Simulation summary

When Mg₃PuRh₄ [P4/mmm, #123] is calculated with r²SCAN, the magnetization M is 0.51 μB per atom.
When the neutral point defect V_Sb in NdPdSb [P6₃/mmc, #194] (Sb-rich) is calculated with r²SCAN (remark: Another defect let the crystal relax to a form that is 7 meV per atom lower, so the crystal may be unstable, though in a metal so small a gain may come from the sampling of k-points), the energy of formation is 3.40 eV.
We ran r2SCAN+rVV10 on the (112̄0) face of Bi₃S₆Sc [R3̄, #148] (terminated by Bi over S, from the bulk band edges) and found that its ionization energy is 5.60 eV.
When interstitial Mn (Mnᵢ) diffusion in aluminum oxide [C2/m, #12] (θ-phase, charge state +2, unpaired electrons: 5) is calculated with r²SCAN, the Em along [0 1 0] is 0.87 eV, the upper-bound migration barrier for 2D percolation within the (2 0 1̄) plane is 1.70 eV and the Em (3D, upper bound) is 2.00 eV.
When Si on B's site in YWB4 [Pbam] (site 4h at 0.21 0.81 0.5, in the growth that favours it most) is calculated with r2SCAN with HSE06 band edges, the defect formation energy E^f for a mid-gap Fermi level is 0.95 eV.
We ran HSE06 on Mg on Zr's site next to Ti on Zr's site in monoclinic ZrO2 [P21/c] (remark: the host may rearrange around Mg_Zr–Ti_Zr(+2); the host may rearrange around Mg_Zr(+2); the host may rearrange around Ti_Zr(+2)) and found that its binding energy Eb (Fermi level at the host's own trapped hole's level, isolated defects minus complex) is -0.33 eV.
We ran HSE06 on S vacancy in BiPS4 [Ibca] (site 16f at 0.1 0.11 0.5) (remark: further charges may be stable) and found that its E(2+/0) - E_VBM is 1.27 eV and its E_CBM - E(2+/0) is 1.02 eV.
We ran HSE06 on a random mixed crystal of Ca₄BiSbO [I4/mmm, #139] and found that its computed band-gap energy is 1.48 eV.
We ran r2SCAN+rVV10 on gallium(II) telluride [C2/m, #12] and found that its E_above_hull is 88 meV atom⁻¹, its cohesive energy (E_coh) is 3.10 eV per atom, its density is 5.10 g/cc and its formation enthalpy with spin-orbit coupling is -0.321 eV per atom. In experiments on GaTe (monoclinic, C2/m), the density is 5.44 g/cm³.
When N on O's site next to N on O's site in wurtzite ZnO [P63mc] is calculated with r²SCAN (remark: the host may rearrange around N_O–N_O(+3); the host may rearrange around N_O(+3)), the binding energy Eb ((N_O-N_O)³⁺ from N_O⁰ + N_O³⁺, isolated defects minus complex) is 3.50 eV.
We ran r2SCAN with HSE06 band edges on the point defect V_La in hexagonal lanthana [P3̄m1, #164] (remark: further charges may be stable) and found that its E(3+/2+) - E_VBM is 0.45 eV, its E(2+/+) - E_VBM is 0.84 eV, its E_CBM - E(2+/+) is 4.45 eV, its E(+/-) - E_VBM is 1.11 eV, its E_CBM - E(+/-) is 4.18 eV and its E(-/3-) - E_VBM is 1.36 eV.
When the neutral point defect V_Mg in olivine magnesium orthosilicate (site 4a at 0 0 0, Mg-rich) is calculated with r²SCAN, the E_f (unrelaxed) is 10.15 eV and the ΔM_tot is 2 μB.
When the (010) surface of Y6RuI10 [P-1] (ending in I over I and YI) is calculated with r2SCAN+rVV10, the outward displacement of the outermost I atoms relative to the slab centre is 0.02 Å.
When O vacancy in Rb5LiO2Te [P4/mmm] is calculated with r2SCAN+rVV10 with HSE06 band edges (remark: further charges may be stable), the photoluminescence linewidth at 300 K for recombination of a valence-band hole with the defect in charge state 0 is 0.32 eV.
When the point defect Hᵢ in lanthanum diarsenide [Cc, #9] is calculated with HSE06, the E(+/-) - E_VBM is 0.93 eV and the E_CBM - E(+/-) is 0.12 eV.
We ran HSE06 on the point defect F_Se in Hf₂O₅Se₂Y₂ [I4/mmm, #139] and found that its E(+/0) - E_VBM is 3.06 eV and its E_CBM - E(+/0) is 0.04 eV.